Simulation summary

crystal	theory	remark	base-10 logarithm of the forward reaction rate constant in s⁻¹ at 200 °C	base-10 logarithm of the forward reaction rate constant in s⁻¹ at 300 °C	base-10 logarithm of the forward reaction rate constant in s⁻¹ at 400 °C	log10 of the site-normalized backward rate constant in s⁻¹ at unit coverages, 300 °C
decomposition step of surface-bound cyclic CCCH2CHCCHCHCH to cyclic CCCHCHCCHCHCH plus adsorbed H on Rh(100)	harmonic transition-state theory on r2SCAN+rVV10//rev-vdW-DF2	the same calculation in rev-vdW-DF2 missed its lab check on barriers	4.5	6.1	7.2	4.7